MgHg2Zn3Te6 [Cm, no. 8], arsenic atom occupying a tellurium lattice site (next to 3 Hg and 1 Zn), 8.33% As doping by PBEsol -> lattice parameter a 23.06 angstrom, cell length b 4.341 angstrom, c-axis lattice parameter 7.266 angstrom, avg. dopant–NN distance (4 neighbors) 2.527 angstrom, atomic volume change ΔΩ/Ω_0 -2.198 %
Hf6Al2N [Fm-3m] by optB88-vdW -> density of states within about 0.4 eV of the Fermi energy 0.747 states/eV per atom
Cu2ZnGeSTe3 [Cm, no. 8], gold atom occupying a zinc lattice site, 1 out of 4 by r2SCAN -> density of states within about 0.4 eV of the Fermi energy 0.249 states/eV per atom
Sr3Ag2Ga7 [C2/m, no. 12], neutral vacancy on the gallium sublattice (site 1 of 3), 36 atoms per supercell by r2SCAN -> average outward breathing displacement of the defect's nearest neighbours -0.019 angstrom, maximum atomic displacement in the host lattice 0.201 angstrom